Within DFT (r2SCAN), Co2CaSi2 in I4/mmm, #139 (+3% uniaxial deformation along [110]) is found to have a density of states within about 0.2 eV of the Fermi energy of 0.417 states/eV per atom, a strain energy per atom of 9.830 meV/atom and a uniaxial stress (tension positive) of 6.893 GPa.

ZnSr2Mg in Fm-3m, #225 (keeping the MgLa2Zn lattice) was studied in MS0, where its density of states within about 0.2 eV of the Fermi energy equals 0.643 states/eV per atom and its Fermi velocity averaged over the Fermi surface equals 4.878 10⁵ m/s.